| crystal | symmetry | functional | remark | highest Γ-point phonon frequency [cm⁻¹] |
|---|---|---|---|---|
| Nb-Ru compound Nb7Ru | Im-3m | hybrid DFT (HSE06) | without LO-TO splitting | 246 |